Simulation summary

Calculations on FrBe2(BO3)F2 in R32 with r2SCAN yield an electron mass (in the ab plane) of 0.45 m_e and an electron mass (along c) of 0.47 m_e.

With r2SCAN, we obtain for Ba2 O4 V1 in I4/mmm a mean spins with what they induce (V) of 0.90 μB.

With r2SCAN+U, we obtain for Cu3In2(PO4)4 in P21/c an electrons per atom (filled shells, P 3p) of 1.0, a band centre from the valence band top (filled shells, P 3p) of -5.30 eV, an electrons per atom (filled shells, O 2p) of 5.0 and a band centre from the valence band top (filled shells, O 2p) of -3.16 eV.

Calculations on Hf1 Rh1 Y1 in Pnma with r2SCAN yield a volume of 22.1 Å³/atom.

Calculations on Ir1 Ni1 Si2 in Pmm2 with r2SCAN yield a states at the Fermi level per eV per atom of its element (Ni 3d) of 0.26, a states at the Fermi level per eV per atom of its element (Ir 5d) of 0.42 and a states at the Fermi level per eV per atom of its element (Si 3p) of 0.16.

Calculations on Ga1 Hf3 Pt12 in P4/mmm with r2SCAN yield a colour CIELAB (L*) of 81, a colour CIELAB (a*) of 4, a colour CIELAB (b*) of -1 and a colour CIELAB (C*) of 4.

With r2SCAN+U+rVV10, we obtain for RbPbMnCl5 in C2/c a largest spin moment within a sphere of 4.34 μB.

With r2SCAN, we obtain for Cu1 H6 Sr2 in I4/mmm a states at the Fermi level per eV per atom of its element (Sr 4d) of 0.15, a states at the Fermi level per eV per atom of its element (Cu 3d) of 0.29 and a states at the Fermi level per eV per atom of its element (H 1s) of 0.076.

With r2SCAN, we obtain for Mn5Sb4 in P-6m2 a sizes of spin moments (with spin-orbit coupling, Sb) of 0.15 μB and a net spin moment (with spin-orbit coupling) of 18.07 μB per formula unit.

With r2SCAN+U, we obtain for MnPdO4 in P21/c a volume of 9.8 Å³/atom.

Calculations on Al2 Cs2 Ge1 Si1 in P4mm with r2SCAN yield a field gradient Vzz (Al) of 0.33 ×10²¹ V/m², a field gradient's asymmetry (Al) of 0.97, a quadrupole coupling size (Al) of 1.15 MHz, a highest NQR line (Al) of 0.307 MHz, a field gradient Vzz (Ge) of -2.89 ×10²¹ V/m² and a field gradient's asymmetry (Ge) of 0.00.

Calculations on ErRhGe in Pnma with r2SCAN (remark: metallic, and in good metals electrons carry most of the heat) yield a bulk over shear modulus of 2.16, a longitudinal sound speed of 4.56 km/s, a transverse sound speed of 2.44 km/s, a mean sound speed of 2.73 km/s, a Debye temperature of 309 K and a minimum lattice thermal conductivity of 0.76 W/(m K).

Calculations on CsSbSiS4 in P21/m with HSE06 yield a theoretical least direct gap of 2.64 eV, a theoretical band gap with spin-orbit coupling of 2.49 eV and a theoretical least direct gap with spin-orbit coupling of 2.61 eV.

Calculations on Rb2SrI3Br in Immm with r2SCAN+rVV10 yield a mean Bader charge (Rb) of 0.87 e, a mean Bader charge (Sr) of 1.53 e, a mean Bader charge (I) of -0.81 e and a mean Bader charge (Br) of -0.83 e.

Calculations on La7 Pt4 Rh1 in Cm with r2SCAN (remark: metallic, and in good metals electrons carry most of the heat) yield a bulk over shear modulus of 3.69, a longitudinal sound speed of 3.00 km/s, a transverse sound speed of 1.34 km/s, a mean sound speed of 1.51 km/s, a Debye temperature of 146 K and a minimum lattice thermal conductivity of 0.33 W/(m K).

With r2SCAN, we obtain for Cu1 Ni3 Pd1 in C2/m a plasma frequency of 5.17 eV, a rms Fermi velocity of 3.58 ×10⁵ m/s, a resistivity times mean free path of 9.85 ×10⁻¹⁶ Ω m², a lowest plasma frequency of 4.91 eV, a highest plasma frequency of 5.62 eV and a resistivity times mean free path along best axis of 7.95 ×10⁻¹⁶ Ω m².